DFT results

* α-tin monoselenide in Pnma, shear strain of +4.5% between the [100] and [001] directions: r2SCAN+rVV10 directional harmonic mean hole mass ⟨1/mh*⟩⁻¹ 0.304 m_e, ΔE vs. the undeformed cell 3.335 meV per atom, shear stress 0.860 GPa; vs lab value: unstrained SnSe (orthorhombic, Pnma): hole mass = 0.15 m_e (density-of-states)
* HfRe2S3Se2Te in Cm: LAK directional harmonic mean hole mass ⟨1/mh*⟩⁻¹ 1.508 m_e
* BaSc₂S₄O₁₂ in P1̄: r2SCAN directional harmonic mean hole mass ⟨1/mh*⟩⁻¹ 1.759 m_e
* chalcopyrite CuBSe₂, P = 12 GPa: r2SCAN directional harmonic mean hole mass ⟨1/mh*⟩⁻¹ 0.360 m_e
* C₂H₈CdI₂N₄S₂ in P2₁/c: rVV10 directional harmonic mean hole mass ⟨1/mh*⟩⁻¹ 1.264 m_e
* MgBePb2P4 in I-4: MS0 directional harmonic mean hole mass ⟨1/mh*⟩⁻¹ 0.201 m_e
* C₂H₆Zn in P2₁/c, P = 2 GPa: r2SCAN+rVV10 (remark: doubtful) directional harmonic mean hole mass ⟨1/mh*⟩⁻¹ 1.743 m_e
* Ag₂InGaO₄ in P312: r2SCAN (remark: doubtful) directional harmonic mean hole mass ⟨1/mh*⟩⁻¹ 1.217 m_e
* Ca₃HfTiO₇ in I4mm: LAK directional harmonic mean hole mass ⟨1/mh*⟩⁻¹ 1.376 m_e
* SrCaCu₄O₄ in I4̄m2, shear strain of +2.25% between the [100] and [001] directions: PBEsol directional harmonic mean hole mass ⟨1/mh*⟩⁻¹ 0.591 m_e, ΔE vs. the undeformed cell 0.497 meV per atom, shear stress 0.576 GPa
* zinc-blende BeS in F-43m, +2% biaxial strain in the (001) plane, other dimensions held: TPSS directional harmonic mean hole mass ⟨1/mh*⟩⁻¹ 0.532 m_e
* C₁₄H₁₂N₂O₄ in P1̄, P = 1.5 GPa: TASK (remark: doubtful: the cell's symmetry or starting geometry may have kept it from a lower structure) directional harmonic mean hole mass ⟨1/mh*⟩⁻¹ 4.158 m_e